Calculated properties

Within QSGW, POF (P21) is found to have a calculated lowest direct bandgap of 8.015 eV.

Within PBEsol, Fr3KBr4 (Cmmm) is found to have a volume per atom of 45.9 Å^3/atom.